Calculated properties

* gas-phase reaction Al(CH3CH(CH3)O)(CH3)2 + SiH(OSiH3)3 → Al(Si(OSiH3)3)(CH3)2 + CH3CH(CH3)OH, second reactant: a molecular model of a hydride; surface modeled: silica: r2SCAN-D4//ωB97X-D3(BJ) (remark: not checked against measurements; the new group bends back onto the metal, which a surface may not allow) ΔHr(T = 298 K) 154.8 kJ/mol
* gas-phase reaction BBr3 + H2O → BBr2(OH) + HBr: PBE0-D3(BJ) 298 K reaction enthalpy -63.2 kJ/mol, molar reaction entropy Δ_rS_m at 298 K and 1 bar 5 J/(mol K)